| Compound | System | Functional | Remark | Result |
|---|---|---|---|---|
| the aqueous cleavage of the Si-O bond of SiF2-O in the ring SiF2O(SiH2O)4 (a cluster model of SiO2) by HF | 3 further explicit waters, etchant at 1 mol/L, associative path | LC-ωPBE-D3(BJ)/SMD//B3LYP-D4 | this method missed its lab check | Gibbs energy of the reactant complex relative to the separated reactants (25 °C) 26.8 kJ/mol; Gibbs energy of the first transition state relative to the separated reactants (Si-F forms and H transfer, 25 °C) 39.0 kJ/mol; Gibbs energy of the intermediate relative to the separated reactants (adduct, 25 °C) 19.0 kJ/mol; Gibbs energy of the second transition state relative to the separated reactants (Si-O breaks and H transfer, 25 °C) 48.8 kJ/mol; Gibbs energy of the product complex relative to the separated reactants (25 °C) 29.1 kJ/mol |
| neutral Si–N hydrolysis of SiF3-NH2 (Si3N4 cluster model) in water | 3 further explicit waters, in pure water, associative path | LC-ωPBE-D3(BJ)/SMD//B3LYP-D4 | this method missed its lab check | Gibbs energy of the reactant complex relative to the separated reactants (25 °C) 22.1 kJ/mol; Gibbs energy of the first intermediate relative to the separated reactants (adduct, 25 °C) 6.6 kJ/mol; Gibbs energy of the second intermediate relative to the separated reactants (adduct, 25 °C) 13.1 kJ/mol; Gibbs energy of the third intermediate relative to the separated reactants (adduct, 25 °C) -48.4 kJ/mol; Gibbs energy of the fourth transition state relative to the separated reactants (Si-N breaks, 25 °C) -4.8 kJ/mol; Gibbs energy of the product complex relative to the separated reactants (25 °C) -82.7 kJ/mol |
| the aqueous cleavage of the Si-C bond of SiF3-CH3 (a cluster model of a low-k organosilicate) by water | no further explicit waters, etchant at 1 mol/L, direct path with no adduct | ωB97M-V/SMD//B3LYP-D4 | this method missed its lab check | Gibbs energy of the reactant complex relative to the separated reactants (25 °C) 12.5 kJ/mol; Gibbs energy of the transition state relative to the separated reactants (Si-O forms, Si-C breaks and H transfer, 25 °C) 194.2 kJ/mol; Gibbs energy of the product complex relative to the separated reactants (25 °C) -59.8 kJ/mol |
| Ti-N scission by H3PO4 at an oxidized Ti nitride surface (aqueous, cluster model Ti(OH)3-NHTi(OH)3) | 3 further explicit waters, etchant at 1 mol/L, a path on which the metal first binds the new group | LC-ωPBE-D3(BJ)/SMD//B3LYP-D4 | this method missed its lab check; includes the metal's uptake of water; the metal may hold too few waters; forms with a further bridge, which can be much lower, were left out | Gibbs energy of the reactant complex relative to the separated reactants (25 °C) -18.9 kJ/mol; Gibbs energy of the first transition state relative to the separated reactants (Ti-O forms, 25 °C) -6.6 kJ/mol; Gibbs energy of the intermediate relative to the separated reactants (with the bond whole and a new group other than water on the metal, 25 °C) -60.6 kJ/mol; Gibbs energy of the second transition state relative to the separated reactants (Ti-N breaks, 25 °C) -19.8 kJ/mol; Gibbs energy of the product complex relative to the separated reactants (25 °C) -81.9 kJ/mol |
| Ga–As bond oxidation in Ga(OH)2(H2O)-AsH2 (GaAs cluster model) by aqueous H2O2 | 4 further explicit waters, etchant at 1 mol/L, multistep oxidation | r2SCAN-D4/SMD//B3LYP-D4 | this method missed its lab check; includes the metal's uptake of water; the metal may hold too few waters | Gibbs energy of the reactant complex relative to the separated reactants (25 °C) -16.1 kJ/mol; Gibbs energy of the first transition state relative to the separated reactants (As-O forms, O-O breaks and 2 H transfers, 25 °C) 41.6 kJ/mol; Gibbs energy of the first intermediate relative to the separated reactants (with the bond whole and no new group other than water on the metal after the oxidant has split, 25 °C) -259.8 kJ/mol; Gibbs energy of the second transition state relative to the separated reactants (2 H transfers, 25 °C) -263.0 kJ/mol; Gibbs energy of the second intermediate relative to the separated reactants (with the bond whole and no new group other than water on the metal after the oxidant has split, 25 °C) -279.9 kJ/mol; Gibbs energy of the third transition state relative to the separated reactants (Ga-O forms and Ga-As breaks, 25 °C) -267.9 kJ/mol |
| aqueous-phase scission of the Si-C linkage by HF in the SiF3-CH3 cluster representing a low-κ SiCOH dielectric | 4 further explicit waters, etchant at 1 mol/L, associative path | ωB97M-V/SMD//B3LYP-D4 | this method missed its lab check | Gibbs energy of the reactant complex relative to the separated reactants (25 °C) 31.8 kJ/mol; Gibbs energy of the first transition state relative to the separated reactants (Si-F forms and H transfer, 25 °C) 40.2 kJ/mol; Gibbs energy of the intermediate relative to the separated reactants (adduct, 25 °C) 21.8 kJ/mol; Gibbs energy of the second transition state relative to the separated reactants (Si-O forms, Si-C breaks and 2 H transfers, 25 °C) 140.5 kJ/mol; Gibbs energy of the product complex relative to the separated reactants (25 °C) -80.0 kJ/mol |
| cleavage of the SiF2-Si backbond by OH⁻ in water on an edge of the H-capped Si10 cage model of Si(100) | 3 further explicit waters, etchant at 1 mol/L, associative path | ωB97M-V/SMD//B3LYP-D4 | this method missed its lab check | Gibbs energy of the reactant complex relative to the separated reactants (25 °C) 33.9 kJ/mol; Gibbs energy of the first intermediate relative to the separated reactants (adduct, 25 °C) -55.5 kJ/mol; Gibbs energy of the second intermediate relative to the separated reactants (with the bond broken and a new group on the center, 25 °C) -46.8 kJ/mol; Gibbs energy of the third transition state relative to the separated reactants (H transfer, 25 °C) -34.0 kJ/mol; Gibbs energy of the product complex relative to the separated reactants (25 °C) -156.2 kJ/mol |
| Ga–As bond cleavage in GaCl2(H2O)-AsH2 (a cluster model of GaAs) by OH⁻ in aqueous solution | 3 further explicit waters, etchant at 1 mol/L, hydrolysis | LC-ωPBE-D3(BJ)/SMD//B3LYP-D4 | this method missed its lab check; includes the metal's uptake of water; the metal may hold too few waters | Gibbs energy of the reactant complex relative to the separated reactants (25 °C) -59.8 kJ/mol; Gibbs energy of the first transition state relative to the separated reactants (Ga-As breaks, 25 °C) 50.9 kJ/mol; Gibbs energy of the intermediate relative to the separated reactants (with the bond broken and no new group other than water on the metal, 25 °C) 22.2 kJ/mol; Gibbs energy of the product complex relative to the separated reactants (25 °C) -60.1 kJ/mol |